Computed values

RPBE//r²SCAN+rVV10 predicts that the reaction Zr(CH3)2* + 2 F* → Zr vacancy + ZrF2(CH3)2(g) at a top Zr atom (originally bonded to already come out onto the surface, 6.4 Å from its site, and has 6 F) on fluorinated monoclinic ZrO2(-111), with 18.0 F per nm² (in a rebuilt form of the surface, 1.33 nm² cell) (remark: not checked against measurements; includes a rearrangement of the surface; the surface has many rebuilt forms, and lower ones may exist; the surface is metastable, as it has a lower form) has an energy change on desorption of the etch product of -0.44 eV. CCSD(T)//ωB97X-D3(BJ) gives the gas-phase ion-pair formation e⁻ + HfEt → Hf⁺ + C2H5⁻ + e⁻ (remark: not checked against measurements; an atom's spin-orbit lowering may be too small) a minimum energy thermochemically required for the reaction at 0 K of 9.40 eV.